{"compound": "P-3m1 Cs2PtC2(10-10) on I41/amd Mg2NF(101)", "method": "r²SCAN+rVV10", "work of separation [J/m²]": 0.290, "shortest distance across [Å]": 2.89, "interface dipole [eV]": -1.39}
{"compound": "trigonal lanthanum oxyselenide (01-11)/monoclinic bismuth vanadate (11-1) interface", "method": "r²SCAN+rVV10", "work of separation [J/m²]": 0.612, "shortest distance across [Å]": 2.12, "interface dipole [eV]": 0.0112}